sulvanite-type Cu<sub>3</sub>TaSe<sub>4</sub>, +2.4% [111] uniaxial strain by r2SCAN+D3(BJ) -> effective mass of electrons 1.05 m₀
ordered Hf<sub>0.25</sub>Zr<sub>0.75</sub>O<sub>2</sub> (P-4m2, no. 115) by rev-vdW-DF2 -> effective mass of electrons 0.87 m₀
ZnV<sub>2</sub>O<sub>6</sub> (C2, no. 5), biaxial ε<sub>∥</sub> = +2.4%, (001) plane by DFT-LDA (remark: doubtful: this method may have relaxed the cell to another structure than the given one) -> effective mass of electrons 5.57 m₀
NaBiCl4, sheet by DFT (PBE) -> effective mass of electrons 0.60 m₀
ordered Cd<sub>0.2</sub>Mg<sub>0.8</sub>S<sub>0.6</sub>Se<sub>0.4</sub> (R3m, no. 160) by r2SCAN+D4 -> effective mass of electrons 0.26 m₀
NaTlO (P6<sub>3</sub>mc, no. 186), biaxial ε<sub>∥</sub> = +0.5%, (0001) plane by r2SCAN meta-GGA -> effective mass of electrons 0.29 m₀
ordered W<sub>0.75</sub>Mo<sub>0.25</sub>S<sub>2</sub> (Imm2, no. 44), ε<sub>biax</sub> = +2.25% in the (010) plane, all other strains zero by GFN1-xTB (tight binding) -> effective mass of electrons 0.70 m₀
ordered MoSe<sub>1.75</sub>S<sub>0.25</sub>, free-standing 2D crystal, both in-plane lattice constants changed by +2% by DFT (PBEsol) -> effective mass of electrons 0.46 m₀
rhombohedral BiFeO<sub>3</sub>, biaxial ε<sub>∥</sub> = -1.2%, (0001) plane by DFT (PBEsol) (remark: doubtful) -> effective mass of electrons 5.57 m₀
AlPb<sub>2</sub>TaO<sub>6</sub> (Fm-3m, no. 225), lattice fixed to that of ScPb<sub>2</sub>TaO<sub>6</sub> by rSCAN -> effective mass of electrons 0.30 m₀
ordered Ba<sub>0.5</sub>Sr<sub>0.5</sub>ZrO<sub>3</sub> (P4/mmm, no. 123), shear strain of +1.8% between the [100] and [001] directions by r2SCAN+rVV10 (remark: doubtful: the result may have an error that comes from the set-up or the analysis) -> effective mass of electrons 0.52 m₀
Ba<sub>2</sub>TiSnO<sub>6</sub> (P4/mmm, no. 123) by DFT-LDA -> effective mass of electrons 0.40 m₀
KTaO3 (Pm-3m) by SCAN -> effective mass of electrons 0.41 m₀ [experimental value: electron mass = 0.8 m_e (perovskite, density-of-states, Seebeck coefficient)]
PI3 (R-3), at 2 GPa by DFT-LDA -> effective mass of electrons 0.49 m₀
Sc5Ga2N7 (C2/m) by DFT-LDA -> effective mass of electrons 0.33 m₀
K<sub>2</sub>Se (P6<sub>3</sub>/mmc, no. 194), 0.5 GPa by WC -> effective mass of electrons 0.25 m₀